Computed values

r2SCAN+rVV10 gives AgAuS2 [C2/m] (at 600 K) a lattice thermal conductivity of 1.6 W/(m K), an isotopically pure lattice thermal conductivity of 1.6 W/(m K), a lattice thermal conductivity in 100 nm grains of 1.4 W/(m K), a lattice thermal diffusivity of 0.78 mm²/s, an isochoric heat capacity of 2.03 MJ/(m³ K) and a heat capacity weighted anharmonic linewidth percent of frequency of 6.0.

r2SCAN predicts that As2LaO8Y [I-4, No. 82] (at 300 K) has a lattice thermal conductivity (a) of 6.8 W/(m K), a lattice thermal conductivity (b) of 6.8 W/(m K) and a lattice thermal conductivity (c) of 4.5 W/(m K).

r2SCAN+U gives B7ClFe3O13 [R3c, No. 161] (at 600 K) a lattice thermal conductivity of 5.2 W/(m K), an isotopically pure lattice thermal conductivity of 5.3 W/(m K), a lattice thermal conductivity in 100 nm grains of 3.7 W/(m K), a lattice thermal diffusivity of 1.5 mm²/s, an isochoric heat capacity of 3.56 MJ/(m³ K) and a heat capacity weighted anharmonic linewidth percent of frequency of 2.3.

r2SCAN+U predicts that SrV2F6 [P-31m] (at 300 K) has a lattice thermal conductivity of 3.7 W/(m K), an isotopically pure lattice thermal conductivity of 3.7 W/(m K), a lattice thermal conductivity in 100 nm grains of 2.9 W/(m K), a lattice thermal diffusivity of 1.6 mm²/s, an isochoric heat capacity of 2.41 MJ/(m³ K) and a heat capacity weighted anharmonic linewidth percent of frequency of 2.6.